Computed values

r2SCAN+rVV10 run on InPdRuZn (F-43m) finished: calculated density = 10.69 g/cm³, cohesive energy = 4.14 eV/atom, density of states at the Fermi level = 0.382 per eV per atom
DFT-r2SCAN run on Bi3In4Ni6Sn (R3m) finished: calculated density = 8.87 g/cm³, decomposition energy (negative if stable) = 43 meV atom⁻¹, cohesive energy = 3.52 eV/atom, density of states at the Fermi level = 0.58 per eV per atom